Simulation summary

[r²SCAN] a-InGaO (In:Ga = 2:1), Ga atom (bonded to 4 O; 3.43 Å from the defect) at an O vacancy holding one H (charge +1; as H on metal; the missing O was bonded to 2 In and 1 Ga; nearest metals Ga at 1.9 Å, In at 2.0 Å, In at 2.1 Å, Ga at 3.4 Å and In at 3.6 Å) (remark: not checked against measurements; a learned potential made the glass; without the cell's charged background, about 0.2 eV higher per unit of positive charge; with the core hole its sign may differ): ΔEB(Ga 1s, initial state) with respect to the pristine-film Ga average = -0.13 eV, defect-induced initial-state shift in the Ga 1s binding energy of the same atom = 0.04 eV
[r²SCAN] non-crystalline In–Ga–Zn oxide with [In]:[Ga]:[Zn] = 10:1:1, Ga atom (bonded to 4 O; 3.20 Å from the defect) at interstitial H (charge +1; as a hydroxyl; nearest metals In at 2.6 Å, In at 2.6 Å, In at 3.0 Å, In at 3.1 Å and In at 3.2 Å) (remark: not checked against measurements; a learned potential made the glass; includes a lasting rearrangement of the glass; without the cell's charged background, about 0.2 eV higher per unit of positive charge; with the core hole its sign may differ): ΔEB(Ga 1s, initial state) with respect to the pristine-film Ga average = 0.03 eV, defect-induced initial-state shift in the Ga 1s binding energy of the same atom = 0.15 eV
[r²SCAN] amorphous In-Ga-Zn oxide (In:Ga:Zn = 1:4:1), Ga atom (bonded to 4 O; 3.26 Å from the defect) at an O vacancy holding one H (charge +1; as H on metal; the missing O was bonded to 3 Ga; nearest metals Ga at 1.8 Å, Ga at 2.0 Å, Ga at 2.1 Å, Ga at 2.8 Å and Ga at 3.4 Å) (remark: not checked against measurements; a learned potential made the glass; without the cell's charged background, about 0.2 eV higher per unit of positive charge; with the core hole its sign may differ): ΔEB(Ga 1s, initial state) with respect to the pristine-film Ga average = 0.12 eV, defect-induced initial-state shift in the Ga 1s binding energy of the same atom = -0.26 eV
[r²SCAN] amorphous InGaZnO4, Ga atom (bonded to 4 O; 3.54 Å from the defect) at interstitial H (charge -1; as a hydroxyl; nearest metals Ga at 2.4 Å, Zn at 2.6 Å, In at 2.8 Å, Ga at 3.1 Å and Zn at 3.3 Å) (remark: not checked against measurements; a learned potential made the glass; metals trap two of the electrons, and in HSE06 such forms are almost never as stable as charge +1; includes a lasting rearrangement of the glass; without the cell's charged background, about 0.2 eV higher per unit of positive charge; with the core hole its sign may differ): ΔEB(Ga 1s, initial state) with respect to the pristine-film Ga average = 0.64 eV, defect-induced initial-state shift in the Ga 1s binding energy of the same atom = 0.17 eV
[r²SCAN] non-crystalline In–Ga–Zn oxide with [In]:[Ga]:[Zn] = 1:1:4, Ga atom (bonded to 4 O; to 5 O without the defect; 2.28 Å from the defect) at an O vacancy (charge +2; the missing O was bonded to 1 In, 1 Ga and 2 Zn; nearest metals Zn at 1.7 Å, Zn at 2.1 Å, Ga at 2.3 Å, In at 2.7 Å and Zn at 3.1 Å) (remark: not checked against measurements; a learned potential made the glass; without the cell's charged background, about 0.2 eV higher per unit of positive charge; with the core hole its sign may differ): ΔEB(Ga 1s, initial state) with respect to the pristine-film Ga average = 0.41 eV, defect-induced initial-state shift in the Ga 1s binding energy of the same atom = 0.55 eV
[r²SCAN] amorphous In-Ga-Zn oxide (In:Ga:Zn = 1:3:2), Ga atom (bonded to 4 O; 3.87 Å from the defect) at an O vacancy (charge 0; the missing O was bonded to 1 In, 1 Ga and 1 Zn; nearest metals Zn at 1.7 Å, In at 2.0 Å, Ga at 2.6 Å, Zn at 3.2 Å and Ga at 3.6 Å) (remark: not checked against measurements; a learned potential made the glass; with the core hole its sign may differ): ΔEB(Ga 1s, initial state) with respect to the pristine-film Ga average = -0.18 eV, defect-induced initial-state shift in the Ga 1s binding energy of the same atom = -0.03 eV
[r²SCAN] a-GaZnO (Ga:Zn = 1:2), Ga atom (with a share of the trapped electrons; neighbours O at 1.92, 1.92 and 1.97 Å; nearest metal Zn at 2.57 Å; 1.65 Å from the defect) at an O vacancy (charge 0; the missing O was bonded to 1 Ga and 3 Zn; nearest metals Zn at 1.5 Å, Ga at 1.7 Å, Zn at 2.0 Å, Zn at 3.1 Å and Zn at 3.2 Å) (remark: not checked against measurements; a learned potential made the glass; with the core hole its sign may differ): ΔEB(Ga 1s, initial state) with respect to the pristine-film Ga average = 0.04 eV, defect-induced initial-state shift in the Ga 1s binding energy of the same atom = -0.11 eV
[r²SCAN] non-crystalline In–Ga–Zn oxide with [In]:[Ga]:[Zn] = 2:3:1, Ga atom (bonded to 4 O; 3.35 Å from the defect) at interstitial H (charge +1; as a hydroxyl; nearest metals Ga at 2.6 Å, Zn at 2.6 Å, Ga at 2.6 Å, Ga at 2.9 Å and Ga at 3.3 Å) (remark: not checked against measurements; a learned potential made the glass; without the cell's charged background, about 0.2 eV higher per unit of positive charge; with the core hole its sign may differ): ΔEB(Ga 1s, initial state) with respect to the pristine-film Ga average = 0.06 eV, defect-induced initial-state shift in the Ga 1s binding energy of the same atom = 0.24 eV
[r²SCAN] a-GaZnO (Ga:Zn = 5:1), Ga atom (bonded to 4 O; 3.66 Å from the defect) at an O vacancy (charge 0; the missing O was bonded to 2 Ga and 1 Zn; nearest metals Ga at 1.6 Å, Ga at 1.8 Å, Zn at 2.5 Å, Ga at 3.0 Å and Ga at 3.3 Å) (remark: not checked against measurements; a learned potential made the glass; with the core hole its sign may differ): ΔEB(Ga 1s, initial state) with respect to the pristine-film Ga average = 0.11 eV, defect-induced initial-state shift in the Ga 1s binding energy of the same atom = 0.11 eV
[r²SCAN] amorphous In-Ga-Zn oxide (In:Ga:Zn = 2:1:1), Ga atom (bonded to 4 O and 1 H; to 4 O without the defect; 1.71 Å from the defect) at an O vacancy holding one H (charge -1; as H on metal; the missing O was bonded to 2 Ga and 1 Zn; nearest metals Ga at 1.7 Å, Ga at 1.9 Å, Zn at 2.4 Å, Ga at 2.6 Å and Ga at 3.7 Å) (remark: not checked against measurements; a learned potential made the glass; the structure isn't a minimum in HSE06; metals trap two of the electrons, and in HSE06 such forms are almost never as stable as charge +1; without the cell's charged background, about 0.2 eV higher per unit of positive charge; with the core hole its sign may differ): ΔEB(Ga 1s, initial state) with respect to the pristine-film Ga average = 0.63 eV, defect-induced initial-state shift in the Ga 1s binding energy of the same atom = 0.34 eV
[r²SCAN] non-crystalline In–Ga–Zn oxide with [In]:[Ga]:[Zn] = 1:2:1, Ga atom (neighbours O at 1.79, 1.87, 1.89 and 2.01 Å; nearest metal Zn at 2.77 Å; 2.5 Å from the defect) at an O vacancy (charge +2; the missing O was bonded to 3 Ga; nearest metals Ga at 2.5 Å, Ga at 2.7 Å, Ga at 3.3 Å, Zn at 3.3 Å and Zn at 3.4 Å) (remark: not checked against measurements; a learned potential made the glass; includes a lasting rearrangement of the glass; without the cell's charged background, about 0.2 eV higher per unit of positive charge; with the core hole its sign may differ): ΔEB(Ga 1s, initial state) with respect to the pristine-film Ga average = 1.01 eV, defect-induced initial-state shift in the Ga 1s binding energy of the same atom = 0.70 eV
[r²SCAN] amorphous Ga2O3 (a-Ga2O3), Ga atom (bonded to 4 O; 2.91 Å from the defect) at interstitial H (charge -1; as H on metal; nearest metals Ga at 1.5 Å, Ga at 2.9 Å, Ga at 2.9 Å, Ga at 3.0 Å and Ga at 3.0 Å) (remark: not checked against measurements; a learned potential made the glass; usually not the lowest form at this charge; includes a lasting rearrangement of the glass; without the cell's charged background, about 0.2 eV higher per unit of positive charge; with the core hole its sign may differ): ΔEB(Ga 1s, initial state) with respect to the pristine-film Ga average = 0.31 eV, defect-induced initial-state shift in the Ga 1s binding energy of the same atom = 0.07 eV
[r²SCAN] non-crystalline In–Ga–Zn oxide with [In]:[Ga]:[Zn] = 2:2:1, Ga atom (bonded to 5 O; 3.87 Å from the defect) at interstitial H (charge -1; as H on metal; nearest metals In at 2.0 Å, Ga at 2.1 Å, In at 2.2 Å, Ga at 2.6 Å and Ga at 3.0 Å) (remark: not checked against measurements; a learned potential made the glass; usually not the lowest form at this charge; without the cell's charged background, about 0.2 eV higher per unit of positive charge; with the core hole its sign may differ): ΔEB(Ga 1s, initial state) with respect to the pristine-film Ga average = -0.28 eV, defect-induced initial-state shift in the Ga 1s binding energy of the same atom = -0.17 eV
[r²SCAN] a-GaZnO (Ga:Zn = 1:1), Ga atom (with a share of the trapped electrons; neighbours O at 1.85, 1.87 and 1.93 Å; nearest metal Ga at 2.38 Å; 4.27 Å from the defect) at interstitial H (charge -1; as a hydroxyl; nearest metals Ga at 2.2 Å, Ga at 2.4 Å, Zn at 2.4 Å, Zn at 2.6 Å and Zn at 2.7 Å) (remark: not checked against measurements; a learned potential made the glass; metals trap two of the electrons, and in HSE06 such forms are almost never as stable as charge +1; includes a lasting rearrangement of the glass; without the cell's charged background, about 0.2 eV higher per unit of positive charge; with the core hole its sign may differ): ΔEB(Ga 1s, initial state) with respect to the pristine-film Ga average = 0.05 eV, defect-induced initial-state shift in the Ga 1s binding energy of the same atom = 0.31 eV
[r²SCAN] amorphous In-Ga-Zn oxide (In:Ga:Zn = 4:1:1), Ga atom (bonded to 4 O; 3.82 Å from the defect) at an O vacancy (charge +2; the missing O was bonded to 3 In and 1 Ga; nearest metals In at 2.2 Å, In at 2.3 Å, In at 2.4 Å, Ga at 2.4 Å and In at 3.1 Å) (remark: not checked against measurements; a learned potential made the glass; without the cell's charged background, about 0.2 eV higher per unit of positive charge; with the core hole its sign may differ): ΔEB(Ga 1s, initial state) with respect to the pristine-film Ga average = 0.34 eV, defect-induced initial-state shift in the Ga 1s binding energy of the same atom = 0.45 eV
[r²SCAN] non-crystalline In–Ga–Zn oxide with [In]:[Ga]:[Zn] = 1:3:6, Ga atom (bonded to 4 O; 3.58 Å from the defect) at interstitial H (charge -1; as a hydroxyl; nearest metals Zn at 2.5 Å, Ga at 2.5 Å, In at 2.6 Å, Zn at 2.6 Å and Zn at 2.9 Å) (remark: not checked against measurements; a learned potential made the glass; metals trap two of the electrons, and in HSE06 such forms are almost never as stable as charge +1; includes a lasting rearrangement of the glass; without the cell's charged background, about 0.2 eV higher per unit of positive charge; with the core hole its sign may differ): ΔEB(Ga 1s, initial state) with respect to the pristine-film Ga average = -0.44 eV, defect-induced initial-state shift in the Ga 1s binding energy of the same atom = -0.13 eV
[r²SCAN] a-InGaO (In:Ga = 3:1), Ga atom (bonded to 4 O; 2.80 Å from the defect) at interstitial H (charge -1; as a hydroxyl; nearest metals Ga at 2.4 Å, Ga at 2.5 Å, In at 2.7 Å, Ga at 2.8 Å and In at 3.0 Å) (remark: not checked against measurements; a learned potential made the glass; it may ionize in a larger cell; metals trap two of the electrons, and in HSE06 such forms are almost never as stable as charge +1; includes a lasting rearrangement of the glass; without the cell's charged background, about 0.2 eV higher per unit of positive charge; with the core hole its sign may differ): ΔEB(Ga 1s, initial state) with respect to the pristine-film Ga average = -0.25 eV, defect-induced initial-state shift in the Ga 1s binding energy of the same atom = -0.30 eV
[r²SCAN] amorphous In-Ga oxide (In:Ga = 1:1), Ga atom (bonded to 4 O; 4.00 Å from the defect) at an O vacancy holding one H (charge -1; as H on metal; the missing O was bonded to 1 In and 2 Ga; nearest metals Ga at 1.9 Å, Ga at 2.0 Å, In at 2.2 Å, In at 3.1 Å and Ga at 3.2 Å) (remark: not checked against measurements; a learned potential made the glass; it may ionize in a larger cell; metals trap two of the electrons, and in HSE06 such forms are almost never as stable as charge +1; without the cell's charged background, about 0.2 eV higher per unit of positive charge; with the core hole its sign may differ): ΔEB(Ga 1s, initial state) with respect to the pristine-film Ga average = -0.04 eV, defect-induced initial-state shift in the Ga 1s binding energy of the same atom = 0.02 eV
[r²SCAN] a-InGaO (In:Ga = 1:2), Ga atom (neighbours O at 1.87, 1.88 and 1.92 Å; H at 1.54 Å; nearest metal In at 2.93 Å; 1.54 Å from the defect) at an O vacancy holding two H (charge 0; as two H on metals; the missing O was bonded to 1 In and 2 Ga; nearest metals Ga at 1.9 Å, In at 2.4 Å, In at 3.1 Å, Ga at 3.3 Å and Ga at 3.4 Å) (remark: not checked against measurements; a learned potential made the glass; includes a lasting rearrangement of the glass; with the core hole its sign may differ): ΔEB(Ga 1s, initial state) with respect to the pristine-film Ga average = -0.23 eV, defect-induced initial-state shift in the Ga 1s binding energy of the same atom = -0.09 eV